Simulation summary

When the band of the N-C stretch of CH3 bonded to N (mixed with the N-C stretch of CH2 bonded to C and N; the higher in wavenumber of 2 such; one mode per cell) at the reacting site before the step O-H* + O-Hf(NEtMe)3* → (O)2Hf(NEtMe)2* + HNEtMe (earlier: Hf(NEtMe)4 binds at O-H and loses NEtMe as HNEtMe) on amorphous SiO2 with 4.1 OH/nm² (simulation cell of 1.5 nm²) is calculated with PBEsol (remark: one small patch, and a learned potential made the glass), the mean length of the stretching bonds is 1.460 Å.
We ran rev-vdW-DF2 on the band of the symmetric Si-C stretch of CH3 bonded to Si (one mode per cell) at the reacting site after the step SiMe3(NMe2) → SiMe3* + NMe2* on pristine β-Si3N4(0001) (simulation cell of 1.5 nm²) (remark: the product may have lower forms) and found that its mean length of the stretching bonds is 1.878 Å.
When the band of the Si-N stretch of NH2 bonded to Si (4 modes per cell) at the reacting site before the step N-H* + HfCl4 → N-HfCl3* + HCl on (NH2 + H)/Si(100)-(2×1) with one pair on every dimer and all pairs oriented alike along the row (simulation cell of 1.2 nm²) is calculated with PBEsol, the mean length of the stretching bonds is 1.751 Å.